As4 Hf2 Pd4 Zr1 (Pm); r2SCAN; distance between the nearest palladium and arsenic atoms: 2.46 Å; distance between the nearest zirconium and arsenic atoms: 2.65 Å; distance between the nearest hafnium and arsenic atoms: 2.74 Å
N1 Sc2 Zr1 (Immm); r2SCAN; distance between the nearest scandium and nitrogen atoms: 2.24 Å; distance between the nearest zirconium and nitrogen atoms: 2.24 Å
Ga1 Pd2 Sc3 (P4/mmm); r2SCAN; distance between the nearest scandium and palladium atoms: 2.83 Å; distance between the nearest scandium and gallium atoms: 2.90 Å
Al1 Co2 Y2 (Cmmm); r2SCAN; Co–Co nearest-neighbor distance: 2.22 Å; distance between the nearest cobalt and aluminum atoms: 2.75 Å; distance between the nearest yttrium and cobalt atoms: 2.91 Å
K2 Mo3 O12 Th1 (C2/c); r2SCAN; distance between the nearest molybdenum and oxygen atoms: 1.72 Å; distance between the nearest thorium and oxygen atoms: 2.35 Å; distance between the nearest potassium and oxygen atoms: 2.60 Å
Al1 Sc2 Y1 (Immm); r2SCAN; distance between the nearest scandium and aluminum atoms: 2.93 Å; distance between the nearest yttrium and aluminum atoms: 3.12 Å
Ag1 Sb3 Sn2 (Cc); r2SCAN+rVV10; distance between the nearest silver and antimony atoms: 2.68 Å; distance between the nearest tin and antimony atoms: 2.80 Å
Pd9 V1 Zr2 (P4/mmm); r2SCAN; Pd–Pd nearest-neighbor distance: 2.77 Å; distance between the nearest vanadium and palladium atoms: 2.77 Å; distance between the nearest zirconium and palladium atoms: 2.80 Å
Mn1 Sc4 Zn1 (P-1); r2SCAN; Mn–Mn nearest-neighbor distance: 2.74 Å; distance between the nearest scandium and zinc atoms: 2.75 Å
As2 Sc1 Zr1 (R-3m); r2SCAN; distance between the nearest scandium and arsenic atoms: 2.72 Å; distance between the nearest zirconium and arsenic atoms: 2.74 Å
Mg2ZrIn4Sn (I4/mmm); r2SCAN; distance between the nearest indium and tin atoms: 3.18 Å; distance between the nearest magnesium and indium atoms: 3.18 Å; distance between the nearest zirconium and indium atoms: 3.18 Å
Ac1 Ag2 F8 Pb1 (P-1); r2SCAN; distance between the nearest silver and fluorine atoms: 2.20 Å; distance between the nearest actinium and fluorine atoms: 2.48 Å; distance between the nearest lead and fluorine atoms: 2.52 Å
Al1 Ge1 Ta6 (Pm-3); r2SCAN; Ta–Ta nearest-neighbor distance: 2.57 Å; distance between the nearest tantalum and aluminum atoms: 2.88 Å; distance between the nearest tantalum and germanium atoms: 2.89 Å
Ba1 O14 Sr4 U3 (Cmce); r2SCAN; distance between the nearest uranium and oxygen atoms: 1.94 Å; distance between the nearest strontium and oxygen atoms: 2.46 Å; distance between the nearest barium and oxygen atoms: 2.81 Å
C8H14O12Sr2 (P2_1/c); r2SCAN+rVV10; distance between the nearest hydrogen and oxygen atoms: 0.97 Å; distance between the nearest hydrogen and carbon atoms: 1.09 Å; distance between the nearest carbon and oxygen atoms: 1.26 Å; distance between the nearest strontium and oxygen atoms: 2.53 Å
Cs4 F10 Np1 (I4/m); r2SCAN; distance between the nearest neptunium and fluorine atoms: 2.12 Å; distance between the nearest cesium and fluorine atoms: 2.78 Å